1. VCrSnC (P-3m1, trigonal): MS-B86bl (remark: doubtful: it includes the strain energy of another functional's geometry) enthalpy of formation -0.1 eV/atom
2. wurtzite GaP: HSE03 harmonic average of the effective mass of holes over crystal directions 0.281 m_0; vs observed: GaP (F-43m): hole mass 0.6 m_e (single value)